Simulation summary

Task: estimate the MACE-MPA-0 (machine-learned potential) result for hexagonal Ge6Ir6Nb [No. 191].
Answer: lowest zone-center optical phonon frequency (negative if imaginary) -92.83 cm^-1

Q: What does SevenNet-0+D3(BJ) (machine-learned potential) give for rhombohedral GeMg2O6Sn [No. 146]?
A: The elastic constant C44 is 66.33 GPa, the Poisson's ratio (Hill) is 0.292, the longitudinal acoustic velocity (polycrystalline average) is 7.030 km/s, the polycrystalline transverse sound velocity is 3.808 km/s and the θD from the mean sound velocity is 575.0 K.

Task: estimate the r2SCAN+rVV10 result for GeInGa3Te7 [P3m1] (on the lattice of GeBiGa3Te7).
Answer: avg. NN distance rNN 2.818 Å and average In-site bond length (6 nearest neighbors) 2.974 Å

Q: What does DFT-PBEsol give for rhombohedral Li2O6TaV [No. 146]?
A: The V/N is 9.9 A^3/atom.

Q: What does SevenNet-l3i5+D3(BJ) (machine-learned potential) give for trigonal F5Li2OSb [No. 144]?
A: The bulk modulus B0 is 54 GPa.

Q: What does EAM (force field) give for Fe3Co3Pd2Ni4 [Cm]?
A: The bulk modulus B0 is 153 GPa.

Task: estimate the DFT (LDA) result for trigonal AgAsClIn [No. 156] (+2% biaxial strain parallel to (0001)) (remark: without LO-TO splitting).
Answer: highest phonon wavenumber at q = 0 (without LO–TO splitting) 234 cm^-1

Q: What does r2SCAN+D3(BJ) give for monoclinic MoS4W [No. 8] (-2.4% biaxial strain parallel to (100))?
A: The unit cell dimension a is 15.34 Å, the lattice constant b is 3.095 Å, the c-axis length is 10.72 Å, the D_calc is 6.545 g/cm³, the avg. NN distance rNN is 2.385 Å and the shortest Mo nearest-neighbour distance is 2.382 Å.

Task: estimate the GW (G0W0@PBE) result for CsAu3Se2 [P-3m1] (-1.5% biaxial strain in the (10-10) plane).
Answer: theoretical minimum direct energy gap 2.191 eV

Experiment gives unstrained Co (fcc, Fm-3m) a saturation moment per atom of 1.7 μB (approximate value).
Q: What does DFT (LDA) give for Co [Fm-3m] (+0.5% uniaxial strain along [111])?
A: The total magnetic moment per atom is 1.49 μB per atom.

Q: What does DFT-PBEsol give for tetragonal Al4As2PSb [No. 121]?
A: The D_calc is 3.596 g/cm³, the avg. NN distance rNN is 2.435 Å, the unit cell dimension a is 5.753 Å, the c-axis length is 11.45 Å and the average Al-site bond length (4 nearest neighbors) is 2.491 Å.

Q: What does DFT-PBEsol give for rhombohedral CoNiO6Ti2 [No. 146] (under uniaxial strain of +1.5% in the [0001] direction, other dimensions fixed)?
A: The avg. NN distance rNN is 1.909 Å, the shortest Ti nearest-neighbour distance is 1.876 Å and the longest Ti–X distance (X = first-shell neighbor) is 2.105 Å.

Q: What does DFT-PBE give for tetragonal Fe2Pd3Pt3 [No. 99] (remark: doubtful: it includes the strain energy of another functional's geometry)?
A: The ΔEf is -0.14 eV per atom.

Task: estimate the MACE-MPA-0 (machine-learned potential) result for rhombohedral Al2AsGa2Sb3 [No. 160] (-0.5% biaxial strain parallel to (0001)).
Answer: strain energy Es 0.496 meV atom⁻¹ and mean in-plane stress σ∥ (positive = tensile) -0.564 GPa

Task: estimate the DFT-PBE result for trigonal Ag3O9Sb2Ta [No. 164].
Answer: V/N 12.9 A^3/atom

Q: What does PBE+D3(BJ) give for gray As [R-3m] (-2.4% uniaxial strain along [1-100])?
A: The average Poisson strain is 0.822 %.

Q: What does TPSS give for TlLuTe2 [R-3m] (on the lattice of TlSbTe2)?
A: The theoretical minimum direct energy gap is 1.308 eV.

Q: What does PBE+D3(BJ) give for orthorhombic Nb2Se8WZr [No. 44]?
A: The D_calc is 7.019 g/cm³, the avg. NN distance rNN is 2.587 Å, the unit cell dimension a is 3.424 Å, the lattice constant b is 25.24 Å, the c-axis length is 5.983 Å and the average Zr-site bond length (6 nearest neighbors) is 2.665 Å.

When PtSb2 (Pa-3) is measured, the C11 is 260 GPa (pyrite, single crystal, 298 K, ultrasonic pulse-echo), the C12 is 68 GPa (pyrite, single crystal, 298 K, ultrasonic pulse-echo) and the C44 is 59 GPa (pyrite, single crystal, 298 K, ultrasonic pulse-echo).
Q: What does DFT-PBEsol give for geversite (platinum diantimonide)?
A: The near-Fermi-level density of states (DOS, window half-width ≈ 0.4 eV) is 0.176 states/eV per atom, the arithmetic mean of the Voigt and Reuss shear moduli is 61.69 GPa, the E_Hill is 158.3 GPa, the elastic constant C11 is 235.6 GPa, the elastic constant C12 is 64.32 GPa and the elastic constant C44 is 49.41 GPa.

Q: What does DFT-PBEsol give for Cd2ZnS2Se [P3m1] (+2.25% biaxial strain in the (0001) plane, other dimensions held)?
A: The avg. NN distance rNN is 2.505 Å, the shortest S nearest-neighbour distance is 2.475 Å and the longest S–X distance (X = first-shell neighbor) is 2.554 Å.

Q: What does DFT-PBE give for orthorhombic Au2Cl3Cs2I3 [No. 42] (remark: doubtful)?
A: The harmonic average of the effective mass of holes over crystal directions is 1.316 mₑ.

Task: estimate the GFN1-xTB (tight binding) result for monoclinic Ge7Si5 [No. 8].
Answer: V/N 23.3 A^3/atom

Task: estimate the DFT (LDA) result for Zn2Cd4Se3Te3 [P3m1].
Answer: V/N 27.8 A^3/atom

Q: What does DFT-PBE give for trigonal AlAs6Ga2In3 [No. 156]?
A: The ΔEf is -0.30 eV per atom.